First-principles data

According to WC, Pt1 Rh1 in Pmmn, no. 59 has a calculated band gap of 0.00 eV.
According to r2SCAN, La1 Li2 Te4 Y1 in P2/m, no. 10 has a hole mass (harmonic mean over directions) of 0.615 m_e.
At the r2SCAN level, Al3GaN4 in Cm shows a volume of 10.6 Å³/atom.
At the GLLB-SC level, Cd2 S1 Se1 in R3m, no. 160 (ε<sub>biax</sub> = +3% in the (0001) plane, all other strains zero) shows a calculated band gap of 1.54 eV.
At the r2SCAN level, B1 Mg2 Pt4 Sc2 in I4/mmm, no. 139 shows a formation energy of -0.84 eV/atom.
According to TPSS, Ge1 Si5 Sn2 in P3m1, no. 156 has a calculated band gap of 0.00 eV.
According to PBEsol, NiPtF6 in R-3 (-0.75% biaxial strain in the (10-10) plane) has a magnetic moment of 0.25 μB/atom. In experiments on unstrained NiPtF6 (LiSbF6 type, R-3), the saturation moment per atom is 0.136 μB (4.2 K, magnetization vs 1/H).
According to PBEsol, Cl4 I2 Rb2 Te1 in I4/mmm, no. 139 (at a pressure of 4.5 GPa) has a static dielectric constant of 10.4.
According to PBEsol, Br4 Cl2 Na2 Te1 in I4/m, no. 87 has a volume of 30.0 Å³/atom.
According to r2SCAN, Cu2 Ge1 Li1 in Fm-3m, no. 225 has an electron-phonon coupling constant λ of 0.373 and an electrons' mean free path at 300 K of 14.57 nm.
At the r2SCAN level, Rh2Pt in Immm shows a volume of 14.2 Å³/atom.
According to PBEsol, Al4 Ca1 in I4/mmm, no. 139 has a density of states within about 0.2 eV of the Fermi level of 0.322 states/eV per atom, a Drude plasma energy (mean over directions) of 4.735 eV, a Drude plasma energy (in the basal plane) of 5.290 eV, a Drude plasma energy (along c) of 3.359 eV, a resistivity times mean free path, ρλ (mean over directions) of 16.96 10⁻¹⁶ Ω m² and a resistivity times mean free path, ρλ (in the basal plane) of 14.21 10⁻¹⁶ Ω m².